First-principles data

[HSE] alpha-GaN, (Sn_Ga–Fe_Ga) defect complex, charge +1, spin 5/2, about Cs symmetry, nucleus: Ga with 4 N at 1.92 to 1.97 Å, 3.23 Å from the atom with the most spin, mean of 2 alike (remark: the sign means little, as η is near 1): e²qQ/h for ⁶⁹Ga = 10.1 MHz, EFG asymmetry parameter η = 0.95